Calculated properties

Compound  Symmetry  Method  net spin moment [μ_B/atom]
MnAg7  Fm-3m  DFT-r2SCAN  0.00
orthorhombic K3InSn  Cmc21, No. 36  r2SCAN+rVV10  0.00
MgZnS2  P-4m2  DFT-r2SCAN  0.00
tetragonal Zr4CN  I41md, No. 109  DFT-r2SCAN  0.00
ZnHfF6  R-3  DFT-r2SCAN  0.00
monoclinic Li5MgZnAs3  Cm, No. 8  DFT-r2SCAN  0.00
W5Si3-type V5Si3  -  DFT-r2SCAN  0.00
triclinic NF3·HF  P-1, No. 2  r2SCAN+rVV10  0.00
tetragonal Be2BPN4  I-42m, No. 121  DFT-HSE06  0.00
tetragonal HgCdSbP3  P41, No. 76  DFT-r2SCAN  0.00
orthorhombic YSc4O  Cmcm, No. 63  DFT-r2SCAN  0.00
monoclinic SrCa2GeS4  Cm, No. 8  r2SCAN+rVV10  0.00
RhAsS  P213  r2SCAN+rVV10  0.00
ZnTa2O6  Imm2  r2SCANh  0.00
Ti2CBr2  P-3m1  r2SCAN+D4  0.00
tetragonal HfNb2Sn  P42/mmc, No. 131  DFT-r2SCAN  0.00
tetragonal Ba2Se3  I41md, No. 109  r2SCAN+rVV10  0.00
VMn7Co4Zn2Ga2  P-42m  DFT-r2SCAN  0.26
tetragonal InSb2O6  P42/mnm, No. 136  r2SCAN+rVV10  0.00
trigonal Ti2SnO6  P-31m, No. 162  DFT-HSE06  0.00
tetragonal ZnGaAlHfN4  I-4, No. 82  DFT-HSE06  0.00
Mn2FeCo3AlSi  Pmm2  DFT-r2SCAN  1.00
PdPt2Al6  P-3m1  DFT-PBEsol  0.00
orthorhombic MgBi2O  Pmna, No. 53  DFT-r2SCAN  0.00